Calculated properties

## a-HfO₂ with an OH site density of 6.7 sites/nm², reaction [C4H9S]* + Hf(MeCp)2Me2 → Me* + [C4H9S]Hf(MeCp)2Me (Hf(MeCp)2Me2 = dimethylbis(methylcyclopentadienyl)hafnium) at a full inhibitor layer of butanethiol (bound by BuSH + OH* → C4H9S* + H2O; 3.3 per nm²), 1.19 nm² cell
ωB97M-V//r2SCAN+rVV10 results
remark: not checked against measurements; an unconfirmed saddle; one patch of a glass that a learned potential made
ETS − E(separated reactants): 0.28 eV
ΔE‡ (from the adsorbed state): 1.24 eV

## B- and P-doped silica glass with B:P:Si = 3:2:14 (simulated as Si₂₈B₆P₄O₇₅), reaction P-O + H2 → P-H + H-O of one molecule with one P-O bond, at one 1.56 Å bond picked as typical, with the attacked P bonded to 4 O, and the leaving O to 1 P and 1 Si at an angle of 147° to the bond
PBE0-D3(BJ) on r2SCAN+rVV10 geometries results
remark: barely checked against measurements; the glass is a bond-switching model; probably about 0.2 eV too low, to judge by coupled cluster on molecules; the highest of 2 saddles; the H passes by way of another atom; a higher saddle may lie on the way
energy of the transition state with respect to the separated reactants (free molecule and glass): 2.16 eV
barrier to reaction from the molecule's energetically most favourable state beside the bond: 2.30 eV

## SiOCH, modeled as methylated amorphous SiO₂ with 2.8 Si-CH₃ and 1.4 OH per nm², reaction C-H* + RuO4 → C-(RuO4·H)* at a full inhibitor layer of bis(dimethylamino)dimethylsilane (bound by SiMe2(NMe2)2 + H* → SiC4H12N* + C2H7N; 0.7 per nm²), 1.45 nm² cell
HSE06-D3(BJ)//r2SCAN+rVV10 results
remark: not checked against measurements; one patch of a glass that a learned potential made; the slab may have a lower form
ETS − E(separated reactants): 0.74 eV
ΔE‡ (from the adsorbed state): 1.22 eV
inhibitor-induced shift in transition-state energy (inhibited minus uninhibited surface, each at its best site): 0.14 eV
reaction energy from the separated reactants to the adsorbed products: -1.69 eV

## W (110), bare, reaction HfI4 → HfI3* + I* at a full inhibitor layer of pyridine (bound by pyridine → C5H4N* + ½ H2; 4.7 per nm²), 1.48 nm² cell
optB88-vdW//r2SCAN+rVV10 results
remark: not checked against measurements; from a constrained structure, not a true saddle; the inhibitors move aside, over an unknown barrier
ETS − E(separated reactants): 0.12 eV
ΔE‡ (from the adsorbed state): 0.74 eV
inhibitor-induced shift in transition-state energy (inhibited minus uninhibited surface, each at its best site): 4.59 eV

## non-crystalline SiC hydrogenated to 42 at.% H (cell formula Si₄₀C₄₄H₆₀), reaction Si-Si + H2O → Si-OH + H-Si of one molecule with one Si-Si bond, at one 2.31 Å bond picked as typical, with the attacked Si bonded to 1 H, 2 C and 1 Si, and the leaving Si to 2 C and 2 Si at angles of 103°, 113° and 114° to the bond
PBE0-D3(BJ) on r2SCAN+rVV10 geometries results
remark: barely checked against measurements; the glass is a bond-switching model; other bonds change too; probably about 0.2 eV too low, to judge by coupled cluster on molecules
energy of the transition state with respect to the separated reactants (free molecule and glass): 2.45 eV
barrier to reaction from the molecule's energetically most favourable state beside the bond: 2.68 eV

## amorphous Si3N4 with 4.3 NH2 and 4.3 NH per nm², reaction N-H* + Ru(tmm)(CO)3 → N-Ru(CO)3(tmm·H)* (Ru(tmm)(CO)3 = tricarbonyl(trimethylenemethane)ruthenium), 1.16 nm² cell
optB88-vdW//r2SCAN+rVV10 results
remark: r2SCAN+rVV10 missed its lab check on barriers; its edge-sharing tetrahedra may be unusually reactive; one patch of a glass that a learned potential made; the reference surface relaxed to a lower form; the saddle may be that of another motion; the slab has a lower form
ETS − E(separated reactants): 0.13 eV

## bare C54-TiSi2(001), reaction Mo(NtBu)2(NMe2)2 → Mo(NtBu)(NMe2)2* + NtBu* (Mo(NtBu)2(NMe2)2 = bis(tert-butylimido)bis(dimethylamido)molybdenum), 1.57 nm² cell
rev-vdW-DF2//r2SCAN+rVV10 results
remark: r2SCAN+rVV10 missed its lab check on barriers; a lower path may exist; other bonds change too; the slab has a lower form
ETS − E(separated reactants): -3.19 eV

## amorphous Al2O3 with 7.2 OH per nm², reaction O-[C3H9Si]* + MoO2Br2 → O-MoO2Br* + [C3H9Si]Br at a full inhibitor layer of (dimethylamino)trimethylsilane (bound by SiMe3(NMe2) + H* → SiC3H9* + C2H7N; 2.7 per nm²), less one molecule per cell,, 1.11 nm² cell
r2SCAN+rVV10 results
remark: not checked against measurements; one patch of a glass that a learned potential made; the slab has a lower form
ETS − E(separated reactants): 0.16 eV
ΔE‡ (from the adsorbed state): 1.59 eV
reaction energy from the separated reactants to the adsorbed products: -0.87 eV
overall reaction energy, separated reactants to separated products: -0.33 eV

## hydrogenated silicon nitride glass (SiN:H, H atomic fraction 20%) represented by Si₄₄N₆₂H₂₆, reaction Si-H + HBr → Si-Br + H2 of one molecule with one Si-H bond, at one 1.48 Å bond picked for a low transition state, with the attacked Si bonded to H at 1.48, N at 1.72, N at 1.73 and N at 1.75 Å, and the leaving H to 1 Si
PBE0-D3(BJ) on r2SCAN+rVV10 geometries results
remark: barely checked against measurements; the glass is a bond-switching model; probably about 0.2 eV too low, to judge by coupled cluster on molecules
energy of the transition state with respect to the separated reactants (free molecule and glass): 0.76 eV
barrier to reaction from the molecule's energetically most favourable state beside the bond: 1.54 eV

## amorphous WO3 with 4.1 OH per nm² (a model of tungsten's native oxide), reaction O-H* + MoCl5 → O-MoCl4* + HCl at a full inhibitor layer of butanethiol (bound by BuSH + OH* → C4H9S* + H2O; 4.1 per nm²), less one molecule per cell,, 1.46 nm² cell
r2SCAN+rVV10 results
remark: not checked against measurements; from a constrained structure, not a true saddle; one patch of a glass that a learned potential made; the constraint may raise the top; the true top may be higher
ETS − E(separated reactants): 0.38 eV
ΔE‡ (from the adsorbed state): 1.72 eV
inhibitor-induced shift in transition-state energy (inhibited minus uninhibited surface, each at its best site): 0.58 eV

## bare Mo(110), reaction Mo(CO)6 → Mo(CO)5* + CO* at a full inhibitor layer of butanal (bound by butanal → C4H7O* + ½ H2; 5.9 per nm²), less one molecule per cell,, 1.54 nm² cell
rev-vdW-DF2//r2SCAN+rVV10 results
remark: not checked against measurements
ETS − E(separated reactants): 1.66 eV
ΔE‡ (from the adsorbed state): 1.98 eV
inhibitor-induced shift in transition-state energy (inhibited minus uninhibited surface, each at its best site): 6.29 eV
reaction energy from the separated reactants to the adsorbed products: -0.29 eV

## TiN (100), bare, reaction MoF6 → MoF5* + F* at a full inhibitor layer of aniline (bound by aniline → C6H6N* + ½ H2; 4.5 per nm²), 1.78 nm² cell
r2SCAN+rVV10 results
remark: not checked against measurements; the top may be a constrained point on the way into the layer
ETS − E(separated reactants): 0.30 eV
inhibitor-induced shift in transition-state energy (inhibited minus uninhibited surface, each at its best site): 4.87 eV

## a-TiO₂ with an OH site density of 4.1 sites/nm², reaction [C6H6N]* + MoO2Cl2 → Cl* + [C6H6N]MoO2Cl at a full inhibitor layer of aniline (bound by aniline + OH* → C6H6N* + H2O; 2.7 per nm²), 1.46 nm² cell
HSE06-D3(BJ)//r2SCAN+rVV10 results
remark: not checked against measurements; an unconfirmed saddle; one patch of a glass that a learned potential made
ETS − E(separated reactants): -0.72 eV
ΔE‡ (from the adsorbed state): 0.85 eV

## Ru (0001), bare, reaction RuO4 → RuO3* + O* at a full inhibitor layer of aniline (bound by aniline → C6H6N* + ½ H2; 1.9 per nm²), less one molecule per cell,, 1.57 nm² cell
rev-vdW-DF2//r2SCAN+rVV10 results
remark: not checked against measurements; an unconfirmed saddle
ETS − E(separated reactants): -4.64 eV
inhibitor-induced shift in transition-state energy (inhibited minus uninhibited surface, each at its best site): -0.10 eV

## P-doped silica glass (PSG, atomic P/Si = 1/8, Si₃₂P₄O₇₄ supercell), reaction P-O + HCl → P-Cl + H-O of one molecule with one P-O bond, at one 1.58 Å bond picked for a low product, with the attacked P bonded to 4 O, and the leaving O to 1 P and 1 Si at an angle of 143° to the bond
r2SCAN on r2SCAN+rVV10 geometries results
remark: barely checked against measurements; the glass is a bond-switching model; probably about 0.2 eV too low, to judge by coupled cluster on molecules
energy of the transition state with respect to the separated reactants (free molecule and glass): 2.87 eV
barrier to reaction from the molecule's energetically most favourable state beside the bond: 2.74 eV

## a-InGaZnO₄ with an OH site density of 6.9 sites/nm², reaction HfCl4 → HfCl4* (between the inhibitors) at a full inhibitor layer of (dimethylamino)trimethylsilane (bound by SiMe3(NMe2) + H* → SiC3H9* + C2H7N; 3.4 per nm²), less one molecule per cell,, 1.16 nm² cell
ωB97M-V//r2SCAN+rVV10 results
remark: not checked against measurements; one patch of a glass that a learned potential made; the slab has a lower form; the top may be a constrained point on the way into the layer
ETS − E(separated reactants): -0.36 eV
ΔE‡ (from the adsorbed state): 0.21 eV

## hydroxylated m-ZrO₂(1̄11) with 4.5 bridging OH/nm², reaction [C4H10O3P]H* + Hf(NMe2)4 → [C4H10O3P]Hf(NMe2)3* + HNMe2 (Hf(NMe2)4 = tetrakis(dimethylamido)hafnium) at a full inhibitor layer of butylphosphonic acid (bound by BuPO3H2 + OH* → PC4H10O3* + H2O; 4.5 per nm²), 1.33 nm² cell
rev-vdW-DF2//r2SCAN+rVV10 results
remark: not checked against measurements; an unconfirmed saddle; the reference layer relaxed to a lower form
ETS − E(separated reactants): -0.17 eV
ΔE‡ (from the adsorbed state): 0.46 eV

## Pt (111), bare, reaction Ru(tmm)(CO)3 → C7H5O3Ru* + H* (by C-H scission; Ru(tmm)(CO)3 = tricarbonyl(trimethylenemethane)ruthenium), 1.07 nm² cell
optB88-vdW//r2SCAN+rVV10 results
remark: r2SCAN+rVV10 missed its lab check on barriers; its electronic state is in doubt
ETS − E(separated reactants): -2.21 eV

## Co (0001), bare, reaction [C5H14NSi]* + CoCp2 → C5H5* + [C5H14NSi]Co(C5H5)* (CoCp2 = bis(cyclopentadienyl)cobalt) at a full inhibitor layer of (dimethylamino)trimethylsilane (bound by SiMe3(NMe2) → SiC5H14N* + ½ H2; 2.0 per nm²), less one molecule per cell,, 1.47 nm² cell
r2SCAN+rVV10 results
remark: not checked against measurements; from a constrained structure, not a true saddle
ETS − E(separated reactants): 1.27 eV
ΔE‡ (from the adsorbed state): 2.41 eV

## bare Cu(111), reaction C5HF6O2* + H2 → Hhfac + H* at a full inhibitor layer of hexafluoroacetylacetone (enol) (bound by Hhfac → C5HO2F6* + ½ H2; 2.7 per nm²), 1.48 nm² cell
optB88-vdW//r2SCAN+rVV10 results
remark: r2SCAN+rVV10 missed its lab check on layers' densities and losses; a lower path may exist
ETS − E(separated reactants): 0.62 eV
largest local barrier along the path, from an on-path minimum: 0.44 eV

## Si₄₆N₃₂C₂₆H₂₈ model of a-SiCN:H at 21 at% H, reaction Si-N + H2O → Si-OH + H-N of one molecule with one Si-N bond, at one 1.79 Å bond picked as typical, with the attacked Si bonded to 3 N and 1 C, and the leaving N to 3 Si at angles of 116° and 120° to the bond
r2SCAN on r2SCAN+rVV10 geometries results
remark: barely checked against measurements; the glass is a bond-switching model; this glass's gap and easiest reactions may be those of defects; probably about 0.2 eV too low, to judge by coupled cluster on molecules; the attacked bond doesn't fully break; a higher saddle may lie on the way
energy of the transition state with respect to the separated reactants (free molecule and glass): 1.66 eV
barrier to reaction from the molecule's energetically most favourable state beside the bond: 2.00 eV

## amorphous SiOCN containing 11 atomic percent hydrogen (modeled as Si₄₀O₄₀N₁₈C₁₀H₁₄), reaction Si-N + H2O → Si-OH + H-N of one molecule with one Si-N bond, at one 1.75 Å bond picked for a low product, with the attacked Si bonded to 2 O and 2 N, and the leaving N to 3 Si at angles of 125° and 126° to the bond
rev-vdW-DF2 on r2SCAN+rVV10 geometries results
remark: barely checked against measurements; the glass is a bond-switching model; probably about 0.2 eV too low, to judge by coupled cluster on molecules
energy of the transition state with respect to the separated reactants (free molecule and glass): 1.07 eV
barrier to reaction from the molecule's energetically most favourable state beside the bond: 1.72 eV

## organosilicate glass (SiCOH) with one methyl group to each Si (modelled as Si22C22O33H66), reaction Si-CH3 + HF → Si-F + CH4 of one molecule with one Si-CH3 bond, at one 1.84 Å bond picked as typical, with the attacked Si bonded to 3 O and 1 C, and the leaving C to 3 H and 1 Si at angles of 110°, 111° and 113° to the bond
r2SCAN+rVV10 results
remark: barely checked against measurements; the glass is a bond-switching model; probably about 0.2 eV too low, to judge by coupled cluster on molecules
energy of the transition state with respect to the separated reactants (free molecule and glass): 1.43 eV
barrier to reaction from the molecule's energetically most favourable state beside the bond: 1.97 eV

## GaN(0001)-(2×2):H with N adatoms, reaction Ga(CH3)3(g) + H* → Ga(CH3)2* + CH4(g) (exchange with a surface group; the molecule's C atom bonds to the surface group's H atom, and the rest of the molecule stays on the surface) at a surface N adatom, 1.05 nm² cell
RPBE//r2SCAN+rVV10 results
remark: not checked against measurements; a lower path may exist
saddle-point energy relative to the separated reactants: 1.45 eV
backward barrier from the adsorbed products: 1.82 eV